First-principles data

1. Ti<sub>3</sub>WTe<sub>6</sub>S<sub>2</sub>, sheet: r2SCAN net magnetization 0.15 Bohr magnetons per atom
2. SnGe (10-10) surface in P6<sub>3</sub>/mmc, No. 194, t<sub>film</sub> = 17.8 Å: PW91 (remark: doubtful) D(E) averaged from about 0.2 eV below to about 0.2 eV above E<sub>F</sub> 0.451 states/eV per atom
3. TiSnSe (11-20) surface in P3m1, No. 156, t<sub>film</sub> = 6.7 Å: PBEsol D(E) averaged from about 0.2 eV below to about 0.2 eV above E<sub>F</sub> 0.793 states/eV per atom
4. KH in Fm-3m, (110) surface, 7.9 Å film: rev-vdW-DF2 ionisation energy 3.57 eV
5. Cd<sub>2</sub>Zn<sub>3</sub>S<sub>4</sub>Se in Cm, No. 8, As-for-S substitution (AsS) (site 4 of 4), 1 out of 12: PBE+D3(BJ) theoretical largest eigenvalue gap in the neighborhood of the Fermi level 0.889 eV, theoretical gap between the highest occupied and lowest unoccupied levels 0.000 eV
6. orthorhombic AgInS<sub>2</sub> (010) surface, t<sub>film</sub> = 8.2 Å: MACE-MPA-0 (machine-learned potential) surface energy per unit area 0.31 J/m²
7. Co<sub>7</sub>AuIn<sub>4</sub> in P2/m, No. 10, Al-for-In substitution (AlIn) (next to 1 Au, 10 Co and 3 In), 1 out of 8: r2SCAN D(E) averaged from about 0.4 eV below to about 0.4 eV above E<sub>F</sub> 0.681 states/eV per atom, spin polarization ratio near the Fermi energy -53.54 %, net spin magnetisation per cell 21.06 μB, highest spin magnetic moment among all atomic sites 2.215 μB
8. TiCoSb in R3m, No. 160, neutral Co-on-Ti antisite defect (CoTi), -2% biaxial epitaxial strain on (111) (ordered-phase indexing), 24-atom simulation cell: r2SCAN (remark: doubtful) net spin magnetisation per cell 5 μB
9. Co2NiSi6 in Immm, (100) surface, 7.6 Å film: PBEsol work function 4.92 eV
10. NaBiCl<sub>4</sub> in C2/m, No. 12: PBE+D3(BJ) lattice parameter along the a axis 11.74 Å, lattice parameter b 4.095 Å, length of lattice vector c 7.145 Å, crystallographic density D<sub>x</sub> 3.682 g/cm^3, mean NN distance 2.731 Å, lattice parameter β (conventional cell) 101.0 deg
11. WS<sub>2</sub> in P6<sub>3</sub>/mmc, No. 194, neutral S vacancy (VS), 24-atom simulation cell, S-rich chemical potentials: LDA (remark: doubtful: it includes the strain energy of another functional's geometry) formation energy 3.61 eV
12. tetragonal WO<sub>3</sub> (100) surface in P4/ncc, No. 130, t<sub>film</sub> = 13.4 Å: HSE06 theoretical minimum direct energy gap 2.163 eV; vs measured: bulk WO3 (P21/c): smallest direct gap 3.5 eV (direct optical gap, photoelectrochemical)
13. hexagonal GaTe in P6<sub>3</sub>/mmc, No. 194, sheet, 3-layer slab: PBEsol+D3 conduction band minimum below the vacuum level 4.21 eV
14. bcc Fe in Im-3m, Mo substituting for Fe, 1 in 32: PBE (remark: doubtful) D(E) averaged from about 0.4 eV below to about 0.4 eV above E<sub>F</sub> 0.831 states/eV per atom, spin polarization ratio near the Fermi energy 18.96 %, net spin magnetisation per cell 69.11 μB, highest spin magnetic moment among all atomic sites 2.502 μB
15. SnCuO<sub>2</sub> in P4mm, No. 99, sheet, 2-layer slab: PBE+D3 (remark: doubtful) work function 5.19 eV
16. As<sub>2</sub>Se<sub>3</sub>, sheet: PBEsol ionisation energy 5.28 eV
17. ScGaAlInO6 in R3, Pb substituting for Sc, 1 in 4: LDA substitution energy 7.61 eV
18. MoReSe<sub>4</sub> in Cm, No. 8, sheet, 2-layer slab: PBE+D3(BJ) work function 4.16 eV
19. CaMnSn (100) surface in P4/nmm, No. 129, t<sub>film</sub> = 4.4 Å: r2SCAN (remark: not the ground state) work function 3.16 eV
20. KTaO<sub>3</sub> in Pm-3m, No. 221, Ba-for-K substitution (BaK), with 25% barium: RPBE (remark: doubtful) net spin magnetisation per cell 0.499 μB, highest spin magnetic moment among all atomic sites 0.104 μB
21. Ni in Fm-3m, (111) surface, 4.1 Å film: WC net magnetization 0.70 Bohr magnetons per atom
22. NbSiC2 in R3m, Al substituting for Si, 1 in 7: PBEsol lattice parameter along the a axis 3.212 Å, length of lattice vector c 16.48 Å, doped-site bond distance d<sub>avg</sub>, averaged over the 4 nearest neighbours 2.051 Å, lattice volume change on a per-atom basis 1.022 %
23. PbSb2O6 in P-31m: PBEsol ε<sub>s</sub> 16.2
24. PdTe2, (10-10) film, about 11 Å thick, with S for the outermost Te: PBE mean NN distance 2.561 Å, distance between the outermost atomic planes 8.432 Å, minimum distance d<sub>min</sub> from a substitution site to any atom in the rest of the slab 2.485 Å
25. LaPrZn<sub>6</sub>Si<sub>4</sub> in P6/mmm, No. 191: PET-OMat-S (machine-learned potential) atomic volume 18.4 Å³ per atom
26. MnFe<sub>2</sub>CoNi<sub>2</sub> (001) surface in P2/m, No. 10, t<sub>film</sub> = 6.1 Å: PET-OMat-S (machine-learned potential) surface energy per unit area 1.91 J/m²
27. HfZrTiGeO8 in I-4: PBE atomic volume 10.8 Å³ per atom
28. In, (0001) film, around 8 angstroms thick, outermost indium swapped out for germanium: PBEsol D(E) averaged from about 0.2 eV below to about 0.2 eV above E<sub>F</sub> 0.749 states/eV per atom
29. Ga<sub>3</sub>P<sub>2</sub>As in P3m1, No. 156: HSE06@PBE theoretical largest eigenvalue gap in the neighborhood of the Fermi level 2.037 eV, theoretical gap between the highest occupied and lowest unoccupied levels 2.037 eV
30. calcite LuBO3 in R-3c, Zn substituting for B, with 25% zinc: LAK (remark: doubtful) net spin magnetisation per cell 1 μB
31. Pb<sub>5</sub>Ge<sub>3</sub>Se<sub>8</sub>, sheet: PBE (remark: doubtful) ionisation energy 4.22 eV
32. Cd<sub>2</sub>SeS in Pmn2<sub>1</sub>, No. 31: PBEsol atomic volume 26.5 Å³ per atom